Computed values

When the (0001) surface of Li3GdSb2 (P-3m1) is calculated with r²SCAN, the ionisation energy is 3.22 eV.

We ran r²SCAN on the (01-18) surface of Ca3MgTe4 (R-3m) and found that its ionisation energy is 4.95 eV.

When tetragonal As1 Bi1 In2(110) surface (No. 122) is calculated with r²SCAN+rVV10, the ionisation energy is 4.67 eV.

We ran r²SCAN on β-CdP2(001) surface (No. 96) and found that its ionisation energy is 4.83 eV.

When the (110) surface of CsCuO (Cmcm) is calculated with r²SCAN+rVV10, the ionisation energy is 1.62 eV.

We ran r²SCAN on the (103) surface of Na2CuO2 (Immm) and found that its ionisation energy is 3.51 eV.

We ran r²SCAN+rVV10 on tetragonal Cs2 Hg1 Si1 Te4(110) surface (No. 121) and found that its ionisation energy is 3.17 eV.

We ran r²SCAN+rVV10 on monoclinic Ge1 La1 S3(10-2) surface (No. 14) and found that its ionisation energy is 5.44 eV.

We ran r²SCAN on the (001) surface of Ba3Sc2O6 (I4/mmm) and found that its ionisation energy is 4.01 eV.

When rhombohedral Al1 P1 S1 Zn1(11-20) surface (No. 160) is calculated with r²SCAN, the ionisation energy is 6.07 eV.

When triclinic Al2 O12 Si4(001) surface (No. 2) is calculated with r²SCAN+rVV10, the ionisation energy is 7.50 eV.

When B1 MnO(110) surface is calculated with r²SCAN+U+rVV10, the ionisation energy is 4.29 eV.